Q: What does r2SCAN + T-matrix and Boltzmann transport give for N_O in bixbyite indium(III) oxide [Ia-3] (uncharged, spin moment 1 μB per defect, 1e20 defects per cm³) (remark: this method missed its lab check; leaves out scattering by the defect's spin or reorientation)?
A: The suppression of the phonon thermal conductivity at room temperature is 5.9 % and the 1/κ_defective − 1/κ_pristine at room temperature is 4.7 m K/kW.